Relaxed structures from a DFT study of the gas-phase ligand exchange Ru(MeCp)2 + AlCl3 → Ru(MeCp)Cl + Al(MeCp)Cl2

They can include metastable forms and fragments. Learned potentials proposed many of the starting structures.

A free molecule (6 C, 1 Cl, 7 H and 1 Ru atoms, singlet), relaxed in ωB97X-D3(BJ):
15
pbc="F F F"
Ru -1.496 -0.041 -0.121
C 1.167 1.647 0.282
H 0.795 2.11 1.208
H 0.93 2.319 -0.555
H 2.263 1.553 0.355
C 0.539 0.304 0.075
C 0.095 -0.605 1.101
H 0.132 -0.415 2.174
C -0.425 -1.784 0.472
H -0.867 -2.639 0.983
C -0.316 -1.617 -0.939
H -0.66 -2.322 -1.695
C 0.271 -0.334 -1.189
H 0.465 0.1 -2.17
Cl -2.895 1.723 0.02

The reactants' complex (1 Al, 12 C, 3 Cl, 14 H and 1 Ru atoms, singlet), relaxed in ωB97X-D3(BJ):
31
pbc="F F F"
Ru 0.704 0.275 -0.504
C -2 1.714 -1.715
H -2.425 0.765 -2.073
H -2.416 1.922 -0.718
H -2.335 2.514 -2.396
C -0.502 1.65 -1.671
C 0.357 2.392 -0.795
H 0.022 3.07 -0.01
C 1.717 2.092 -1.119
H 2.599 2.503 -0.631
C 1.71 1.152 -2.198
H 2.587 0.722 -2.68
C 0.344 0.882 -2.538
H 0.002 0.211 -3.325
C -2.078 -1.104 0.581
H -2.445 -1.922 1.22
H -2.449 -1.266 -0.441
H -2.496 -0.165 0.966
C -0.58 -1.071 0.586
C 0.285 -1.845 -0.243
H -0.048 -2.538 -1.014
C 1.646 -1.593 0.117
H 2.52 -2.062 -0.331
C 1.669 -0.644 1.176
H 2.543 -0.273 1.705
C 0.278 -0.341 1.52
H -0.05 0.468 2.18
Al 0.244 -1.688 3.262
Cl -1.691 -1.264 4.001
Cl 0.516 -3.667 2.609
Cl 1.772 -0.888 4.48

An intermediate (1 Al, 12 C, 3 Cl, 14 H and 1 Ru atoms, singlet), relaxed in ωB97X-D3(BJ):
31
pbc="F F F"
Ru -0.086 -0.798 -0.152
C 3.072 -1.171 -0.749
H 3.289 -1.069 0.323
H 3.238 -0.2 -1.237
H 3.783 -1.893 -1.183
C 1.667 -1.646 -0.963
C 0.973 -2.631 -0.169
H 1.364 -3.09 0.738
C -0.324 -2.833 -0.724
H -1.097 -3.49 -0.328
C -0.456 -1.958 -1.858
H -1.34 -1.86 -2.488
C 0.784 -1.251 -2.022
H 1.014 -0.524 -2.801
C -3.116 1.876 -0.448
H -3.74 2.505 0.204
H -3.199 2.26 -1.478
H -3.543 0.859 -0.436
C -1.688 1.869 0.018
C -1.218 2.256 1.258
H -1.828 2.63 2.083
C 0.201 1.957 1.351
H 0.896 2.574 1.939
C 0.594 1.464 0.033
H 1.626 1.398 -0.312
C -0.561 1.419 -0.766
H -0.589 1.265 -1.847
Al 0.137 0.426 2.709
Cl -0.486 1.198 4.575
Cl -1.372 -0.959 1.926
Cl 2.009 -0.583 2.806
